According to DFT (r2SCAN), PbTi2SnO6 (space group Amm2) has a volume of 13.4 Å³ per atom.